First-principles data

crystal  symmetry  functional  result
W2Co5Rh  Amm2  DFT-r2SCAN  modulus of the Co atomic spin moment with SO coupling 1.20 μ_B; modulus of the Rh atomic spin moment with SO coupling 0.16 μ_B
GdTlSeS  No. 160  r²SCAN+rVV10  modulus of the Gd atomic spin moment with SO coupling 6.94 μ_B